{"compound": "ReIr2Al4", "space_group": "I41/amd", "method": "revTPSS", "net magnetization [μ_B/atom]": 0.00}